Calculated properties

MoN2 (molybdenum nitride) [P-6m2], N-site As (As_N), 1 in 36 by DFT (PBEsol) -> substitutional energy 3.92 eV
MgScTi4Co6 [I4/mmm] by OFR2 -> net spin moment 0.26 Bohr magnetons per atom
Mn2FeNi intermetallic [I-4m2] by MEAM (force field) -> lowest Γ-point phonon frequency excluding acoustic modes (imaginary reported as negative) 163.4 1/cm
AgNbSe3 (silver niobium selenide) [Cmcm], (100)-oriented surface, 3.5 Å film by r2SCAN meta-GGA -> mean nearest-neighbor separation 2.532 Å, slab thickness d between the centres of the outermost atoms 3.209 Å, shortest interatomic distance 2.372 Å
Mg4PdAl, (100) film, about 10 Å thick by rev-vdW-DF2 -> E_vac − EF 3.67 eV
Pt6AuCu5 intermetallic [Immm] by r2SCAN+SOC (remark: doubtful: it includes the strain energy of another functional's geometry) -> formation energy -0.10 eV atom⁻¹
Cd4S3Te [Cm] by DFT (PBEsol) -> volume per atom 26.7 Å3/atom
Ir2Rh intermetallic [I41/amd] by optB86b-vdW -> mean density of states in a window of roughly ±0.4 eV centred on EF 1.091 states/eV per atom
HfZr3NbN5 [I4mm], (110) surface, 4.5 Å film by DFT (PBEsol) -> γ_surf 1.60 J/m^2
two-layer pseudowollastonite (CaSiO3), Ca-site In (In_Ca) (site 2 of 2), 1 in 6 by TM -> total magnetic moment per cell 0.998 μ_B, largest single-site spin moment (m_max) 0.447 μ_B
In2AlP2As [P3m1] by TASK -> calculated widest gap in the density of states around EF 1.740 eV, calculated HOMO-LUMO energy gap ΔEHL 1.740 eV
TaPt2Se5Te [Cm], Te-site S (S_Te), 1 in 6 by MACE-MPA-0 (machine-learned potential) (remark: doubtful: it includes the strain energy of another functional's geometry) -> substitutional energy -0.37 eV